Simulation summary

Calculations on Cs2Pu2O7 (I4/mmm) with DFT (r2SCAN) yield a net magnetic moment of 0.00 μB/atom.

With DFT (r2SCAN), we obtain for trigonal Ti$_2$Zn$_4$O (P-3m1) a net magnetic moment of 0.00 μB/atom.

With r²SCAN+rVV10, we obtain for tetragonal CaBiO$_2$I (I4mm) a net magnetic moment of 0.00 μB/atom.

Calculations on Cs2MgGeSe4 (C2) with DFT-PBE yield a net magnetic moment of 0.00 μB/atom.

Calculations on monoclinic Cs$_2$KSb$_3$ (C2) with HSEsol yield a net magnetic moment of 0.00 μB/atom.

With DFT-PBE, we obtain for Sc3Ti3Al2Ge2 (Pmm2) a net magnetic moment of 0.00 μB/atom.

With r²SCAN+rVV10, we obtain for Bi25O24Cl27 (Pm) a net magnetic moment of 0.00 μB/atom.

Calculations on rhombohedral Al$_3$V$_3$O$_8$ (R-3m) with r²SCAN+U yield a net magnetic moment of 0.00 μB/atom.